Calculated properties

According to r2SCAN+rVV10, AcBrHI [R3m, #160] has a hole effective mass in the ab plane of 1.3 m0 and an effective mass of holes in the c direction of 8.3 m0.